First-principles data

SrN6 (P21/m), +0.5% uniaxial strain along [100] | revM11 | calculated VBM–CBM gap: 10.3 eV
Fe4CoAl2 (R-3m) | PBEsol | volume per atom: 11 Å³/atom
Ca4ZnO5 (I4), +1.5% biaxial strain in the (001) plane, other dimensions held | MACE-MPA-0 (machine-learned potential) | strain-induced change in total energy: 4.730 meV per atom | average of the two in-plane principal stresses (tension taken as positive): 3.598 GPa
Nb3AlN (Cmcm) | r2SCAN | volume per atom: 15 Å³/atom
Ta2TiMoSi4 (Pmm2), -1% uniaxial strain along [010] | SevenNet-l3i5 (machine-learned potential) | strain-induced change in total energy: 0.689 meV per atom | longitudinal stress in uniaxial tension (+) or compression (−): -1.387 GPa
RuIrCo (P3m1), at 12 GPa | PBEsol+DMFT | largest paramagnetic-state d-shell local moment at long times: 0.549 Bohr magnetons | largest instantaneous d-electron local moment: 1.565 Bohr magnetons | ratio of the quasiparticle effective mass to the band mass: 1.621
Ag2CuSiTe4 (I-42m) | MS2 | near-Fermi-level density of states (DOS, window half-width ≈ 0.2 eV): 0.497 states/eV per atom
Nb2WMoSe8 (Pmm2), +1.5% uniaxial strain along [100] | optB88-vdW | calculated VBM–CBM gap: 0.0 eV
Rb2SBr4 (I4/mmm) | rMS-RPBEl | average electron effective mass: 1.09 mₑ
Sc2TiN3 (P-3m1) | HSE06 | calculated VBM–CBM gap: 0.0 eV
Ca2CoNi3 (C2/m) | HSE06 (remark: doubtful: the cell isn't fully relaxed) | E_f: -0.1 eV/atom
RuIr2AgCu4 (R-3m) | r2SCAN | E_f: 0.3 eV/atom
ZrMn2Zn3 (P4/mmm) | PBEsol+DMFT (remark: not the ground state) | largest paramagnetic-state d-shell local moment at long times: 3.063 Bohr magnetons | largest instantaneous d-electron local moment: 3.291 Bohr magnetons
Cu3AuPd6 (C2) | r2SCAN (remark: doubtful: the average over energy may be far from the value at the Fermi level itself, and can even change the other way) | near-Fermi-level density of states (DOS, window half-width ≈ 0.2 eV): 0.917 states/eV per atom
Ba7Y3O2 (Cmmm) | SevenNet-l3i5 (machine-learned potential) | volume per atom: 41 Å³/atom
Au3Cu4In2 (C2/m) | HSE06 | volume per atom: 16 Å³/atom